Computed values

Task: estimate the optB88-vdW//rev-vdW-DF2 result for Al(CH3CH(CH2)CH3)2Cp adsorbed on Al/Cu-terminated η2-CuAl(001) (axes b < c < a) (remark: the same calculation in rev-vdW-DF2 missed its lab check on binding energies; an adsorbate's ring lies on the surface, and has nearly left its metal).
Answer: harmonic Gibbs free energy of adsorption at 10 Pa and 200 °C -0.37 eV, harmonic Gibbs free energy of adsorption at 10 Pa and 300 °C -0.03 eV and harmonic Gibbs free energy of adsorption at 10 Pa and 400 °C 0.31 eV

Task: estimate the transition-state theory on PBEsol result for a single O adatom on W(211) (remark: the same calculation in r2SCAN+rVV10 missed its lab check on barriers).
Answer: k_hop per path along the easiest direction (T = 25 °C) 0.00030 s⁻¹, k_hop per path along the easiest direction (T = 100 °C) 0.64 s⁻¹, k_hop per path along the easiest direction (T = 250 °C) 4000 s⁻¹ and k_hop per path along the easiest direction (T = 400 °C) 510000 s⁻¹

Task: estimate the RPBE result for Nb self-diffusion along the Σ5 (210)[001] symmetric tilt grain boundary in bcc Nb (remark: the same calculation in r2SCAN missed its lab check; may depend on the cell's width).
Answer: Arrhenius activation energy for diffusion along [1-20], including any point-defect formation term 2.28 eV and activation energy in the easiest direction minus the bulk value -2.42 eV

Q: What does PBEsol give for (Ge, Ce) co-doped monoclinic ZrO2 (P21/c) with 3.12% Ge and 3.12% Ce on the cation sites (stress-free, one quasi-random Zr30GeCeO64 cell) (remark: not checked against measurements)?
A: The ΔE relative to the polar Pca2_1 phase is -42.6 meV per formula unit.